Within r2SCAN, CaLa₃Co₃C₃ (Amm2) is found to have a mass per unit volume of 5.38 g/cm3, a cohesive energy (E_coh) of 5.23 eV per atom and a DOS at the Fermi level of 0.44 per eV per atom.
SeOBr₂ (selenium oxybromide) (C2/c) was studied in r2SCAN+D4, where its ΔEf equals -0.4 eV per atom. Experimentally, SeOBr2 (phase not stated) has a formation enthalpy of -140 kJ/mol (298.15 K).
BaSrBi (I4/mmm) was studied in r2SCAN+rVV10, where its mass per unit volume equals 5.71 g/cm3, its energy relative to the most stable decomposition products equals -14 meV atom⁻¹, its cohesive energy (E_coh) equals 3.25 eV per atom and its DOS at the Fermi level equals 0.21 per eV per atom.
Within r2SCAN+rVV10, CaSn₂BrCl₅ (Amm2) is found to have a net magnetization of 0.0 Bohr magnetons per atom.
Within r2SCAN, K2Mn3S4 (Ibam) is found to have a mass per unit volume of 2.93 g/cm3, an energy relative to the most stable decomposition products of -48 meV atom⁻¹ and a cohesive energy (E_coh) of 3.88 eV per atom. Experiment gives K2Mn3S4 (orthorhombic) a density of 2.85 g/cm³ (single crystal, pycnometry).
TlGaO₂ (R32) was studied in r2SCAN, where its r2SCAN electronic dielectric constant equals 5.13.
Within PBE, RbYbH₃ (Pm3̄m) is found to have a net magnetization of 0.0 Bohr magnetons per atom.
KAcTi2O6 (R3m) was studied in r2SCAN+rVV10, where its net magnetization equals 0.0 Bohr magnetons per atom.
Within r2SCAN+U+rVV10, NiMn(OH)6 (P1) is found to have a largest atomic magnetic moment of 2.64 μB, a μ_0M_s of 0.00 T and a lowest energy among non-FM spin configurations, referenced to FM of -8 meV per magnetic atom.
AgMn2FeSe4 (P-42m) was studied in r2SCAN, where its lowest energy among non-FM spin configurations, referenced to FM equals -386 meV per magnetic atom.
Within r2SCAN+rVV10, Rb₃Mn₂P₂Cl (I4mm) is found to have a calculated band gap of 0.5 eV.
CoFe₃O₆ (R3̄) was studied in r2SCAN, where its largest atomic magnetic moment equals 3.75 μB, its μ_0M_s equals 0.00 T and its lowest energy among non-FM spin configurations, referenced to FM equals -299 meV per magnetic atom.
Within r2SCAN+rVV10, NiC₂N₂H₈(C₂O₄) (C2/m) is found to have a mass per unit volume of 2.19 g/cm3, an energy relative to the most stable decomposition products of 87 meV atom⁻¹ and a cohesive energy (E_coh) of 4.60 eV per atom.
Within HSE06, ZnAl₂Se₄ (zinc aluminum selenide) (I4̄2m) is found to have a net magnetization of 0.0 Bohr magnetons per atom.
Within r2SCAN, Y2NiIr (Pmc21) (no spin) is found to have a cell volume per atom of 21 Å^3/atom.
BaMg₂Sb₂ (I4/mmm) was studied in r2SCAN, where its net magnetization equals 0.0 Bohr magnetons per atom.
CdNi₂O₅ (P1̄) was studied in r2SCAN+U, where its calculated band gap equals 1.2 eV.
Ti₂PbC (P6₃/mmc) was studied in r2SCAN+rVV10, where its net magnetization equals 0.0 Bohr magnetons per atom.
Mg₃TiCu₂ (P4/nmm) was studied in r2SCAN, where its net magnetization equals 0.0 Bohr magnetons per atom.
Within r2SCAN, LiTiCo₂ (Fm3̄m) is found to have a mass per unit volume of 6.15 g/cm3, an energy relative to the most stable decomposition products of 265 meV atom⁻¹, a cohesive energy (E_coh) of 3.87 eV per atom and a DOS at the Fermi level of 0.80 per eV per atom.
Within r2SCAN, CsRbTl₂F₆ (R3) is found to have a ΔEf of -2.4 eV per atom.
CdSiSb₂ (I4̄2d) was studied in HSE06, where its calculated Eg^dir equals 0.95 eV.
Y₂Os₃Al (P6₃/mmc) was studied in r2SCAN, where its cell volume per atom equals 18 Å^3/atom.
CaIr₄ZnB₄ (F222) was studied in r2SCAN, where its net magnetization equals 0.0 Bohr magnetons per atom.